Computed values

r²SCAN+rVV10 predicts that brucite (Mg(OH)2) has a formation energy per atom of -1.91 eV/atom. Experiment gives it a formation enthalpy of -925 kJ/mol (298 K).